DFT results

Formula & Symmetry & Functional & CIE L* & Redness (a*) & CIELAB b* & CIELAB chroma \\
\hline
NiCoTi$_4$P$_2$ & Pm & r²SCAN & 76 & 0.00 & 0.00 & 0.00 \\
La$_8$P$_3$NSe$_4$ & R$\bar{3}$m & r²SCAN+rVV10 & 52 & -9 & -11 & 15 \\
MgIr4Si6 & I-42m & r²SCAN & 65 & -1 & -1 & 1 \\
ZnCuSe$_2$ & Pmn2$_1$ & r²SCAN & 35 & 32 & -5 & 32 \\
CuPdSr & P$\bar{6}$m2 & r²SCAN & 74 & -1 & 2 & 2 \\
AuTi$_4$SiN$_2$ & P$\bar{6}$m2 & r²SCAN & 78 & -3 & 1 & 3 \\
Hf$_8$C$_2$O & C2/m & r²SCAN & 73 & 1 & 0.00 & 1 \\
Ni$_2$Yb & Fd$\bar{3}$m & r²SCAN & 80 & -3 & 8 & 8 \\
Ir$_5$RuY$_6$ & Immm & r²SCAN & 77 & 7 & 23 & 24 \\
Sr2AuGa7 & P4mm & r²SCAN & 81 & 2 & 0.00 & 2 \\
La$_6$As$_5$Te & C2/m & r²SCAN+rVV10 & 64 & 3 & 0.00 & 3 \\
Fe$_3$ScGe$_2$ & P6$_3$/mmc & r²SCAN & 79 & 0.00 & 10 & 10 \\
LaRu2Al2B & P4/mmm & r²SCAN & 71 & 2 & 4 & 4 \\
Cu$_{12}$Ge$_3$Si & P4/mmm & r²SCAN & 89 & 2 & 28 & 28 \\
Rh6PdPt & C2/m & r²SCAN & 92 & 0.00 & 2 & 2 \\
Ni$_2$NpSi$_2$ & I4/mmm & r²SCAN & 72 & 2 & 4 & 4 \\
AlZn$_2$La$_2$ & C2/m & r²SCAN & 82 & -1 & 1 & 2 \\
FeMnCaP$_2$ & I$\bar{4}$m2 & r²SCAN & 72 & 3 & 7 & 8 \\
AlFeMnSi & Pmmm & r²SCAN & 77 & -1 & 2 & 2 \\
GaCu$_2$Ti$_3$ & P4/mmm & r²SCAN & 76 & -1 & 0.00 & 1 \\
GaMg$_2$As & Cm & r²SCAN & 71 & 4 & 0.00 & 4 \\
Ga$_3$InMg$_4$Ba$_2$ & P$\bar{4}$m2 & r²SCAN & 75 & 0.00 & -4 & 4 \\
Ga$_2$Ag$_{10}$Ca & Fmmm & r²SCAN & 91 & 0.00 & 5 & 5 \\
Sn$_2$Cu$_2$Ba & P4/nmm & r²SCAN & 71 & 12 & 3 & 12 \\
GaAu$_2$Ca$_2$ & Immm & r²SCAN & 88 & -3 & 6 & 7 \\
ZnRu$_2$Ca$_2$ & Immm & r²SCAN & 77 & 1 & 0.00 & 1 \\
ZnPd$_5$As & P4/mmm & r²SCAN & 82 & -1 & 2 & 2 \\
GaAgZr$_2$ & Fm$\bar{3}$m & r²SCAN & 78 & 0.00 & 7 & 7 \\
Au$_{5}$ZnSn & P4/mmm & r²SCAN & 91 & -2 & 8 & 8 \\
Sn$_8$RhSr$_2$ & P4/mmm & r²SCAN & 88 & 0.00 & 4 & 4 \\
V3C & Pmmn & r²SCAN & 80 & 0.00 & 2 & 2 \\
MnPd7P2 & I4/mmm & r²SCAN & 79 & 1 & 3 & 4 \\